According to ωB97M-V//r2SCAN+rVV10, the reaction O-Hf(NEtMe)3* + N2H4 → O-Hf(NEtMe)2(NHNH2)* + HNEtMe (co-reactant's ligand exchange; following O-H* + Hf(NEtMe)4 → O-Hf(NEtMe)3* + HNEtMe; the grafted Hf is bonded to one O and one OH of the surface) on α-cristobalite SiO2(101) terminated by 4.9 non-geminal single silanol groups per nm² (periodic surface cell, 1.63 nm²) (remark: r2SCAN+rVV10 missed its lab check on barriers; a barrierless path may exist; a higher saddle may lie on the way; a lower path may exist) has an activation energy from the adsorbed state of 1.25 eV and an E_TS − E(separated reactants) of 0.26 eV.
According to ωB97M-V//r2SCAN+rVV10, the reaction MoCp2H2 → MoH(C5H5)2* + H* (MoCp2H2 = bis(cyclopentadienyl)dihydridomolybdenum) on amorphous Al2O3 with 7.2 OH per nm² (1.11 nm² cell) (remark: r2SCAN+rVV10 missed its lab check on barriers; one patch of a glass that a learned potential made; the slab has a lower form) has an activation barrier from the adsorbed state of 2.05 eV and an energy of the transition state with respect to the separated reactants of 0.82 eV.
At the r2SCAN+rVV10 level, the reaction C4H12NSi* + H2 → C4H13NSi + H* at a full inhibitor layer of bis(dimethylamino)dimethylsilane (bound by SiMe2(NMe2)2 + H* → SiC4H12N* + C2H7N; 2.0 per nm²) on β-Si3N4(0001) with 6.0 OH and 6.0 NH per nm² (1.50 nm² cell) (remark: this method missed its lab check on layers' densities and losses; the slab has a lower form) shows an activation barrier from the adsorbed state of 2.57 eV, an energy of the transition state with respect to the separated reactants of 2.55 eV, a ΔE_r for forming the adsorbed products from the non-interacting reactants of 1.12 eV, an overall reaction energy, separated reactants to separated products of 1.66 eV and an energy required to desorb the gaseous product of 0.54 eV.
At the rev-vdW-DF2//r2SCAN+rVV10 level, the reaction SiH2CH3* + H* → SiH2* + CH4(g) (elimination from an adsorbed fragment; the group's CH3 leaves with the other site's H) at neighbouring atoms of two dimers in one row (Ge-SiH2CH3 and Ge-H) on otherwise H-covered Si(001)-2×1 (2.36 nm² cell) (remark: not checked against measurements) shows an activation energy of 2.35 eV.